{"formula": "amorphous InGaZnO4 with one O atom replaced by F", "case": "at an O site with original bond lengths of 1.84 and 1.88 Å (Ga–O) and 2.03 Å (Zn–O)", "xc": "r²SCAN", "remark": "a learned potential made the glass; not checked against measurements; one site in one model; in a larger cell the conduction band may take its electrons; includes a lasting rearrangement of the glass", "(1+/1−) defect level below the bottom of the conduction band [eV]": -1.20}